Calculated properties

[optB88-vdW] La3Y3MgIn2Al3 [Imm2, no. 44] (remark: doubtful: it includes the strain energy of another functional's geometry): ΔH_mix relative to LaYInAl (F-43m) and LaYMgAl (F-43m) = -3.587 meV/atom